First-principles data

compound; space group; functional; remark; formation energy [eV atom⁻¹]
tetragonal CoPt₂; I4/mmm; GAM; doubtful: it includes the strain energy of another functional's geometry; -0.1